Calculated properties

Q: What does HSE06 give for a nearest-neighbor C_Si–Cᵢ pair in 4H-carborundum (4H polytype, charge +1, spin 1/2, on the quasi-cubic site of Si, about Cs symmetry, nucleus: C with 1 C at 1.47 Å and 3 Si at 1.90 to 2.02 Å, 2.34 Å from the atom with the most spin)?
A: The isotropic ¹³C hyperfine coupling constant is 51.4 MHz, the dipolar part of the ¹³C hyperfine interaction, (A∥ − A_iso)/2 is 4.02 MHz, the net unpaired spin inside the atomic Voronoi polyhedron is 0.042 electrons, the PAW-sphere s spin population of the atom is 0.007 electrons and the spin-up minus spin-down p occupation in the atom's PAW sphere is 0.020 electrons.

Task: estimate the DD-PBE0 on HSE06 geometries result for a Pt_C center in carbon (Fd3̄m) (charge -1, spin 3/2, about Td symmetry, nucleus: C with 4 C at 1.52 to 1.55 Å, 3.94 Å from the atom with the most spin, mean of 12 alike).
Answer: isotropic ¹³C hyperfine coupling constant 13.6 MHz, dipolar part of the ¹³C hyperfine interaction, (A∥ − A_iso)/2 1.18 MHz and net unpaired spin inside the atomic Voronoi polyhedron 0.029 electrons